* Si(110), with one H on each top Si atom, then modified (added HCl: 3.2 per nm²), recoil ejection of H from the surface, kick along the outward normal to the H atom, which has 1 H-Si bond to the surface and lies 0.97 Å below the highest atom, 1.25 nm² cell at 0 K: DFT (r2SCAN) (remark: Bader's method divides the host's own bonds unreliably) avg. Bader charge (bonded Si neighbors, pre-kick) 1.87 e